SrAl2B2Se7 in R32 by PW91 => electron effective mass m* 0.73 m₀
rhombohedral Al4C3 in R-3m by revPBE+D3(BJ) (remark: doubtful) => electron effective mass m* 0.35 m₀
In2GaAlSe6 in Cm by DFT-PBEsol => electron effective mass m* 0.15 m₀
Ag2SeBr6 in Fm-3m by DFT-PBEsol => electron effective mass m* 0.24 m₀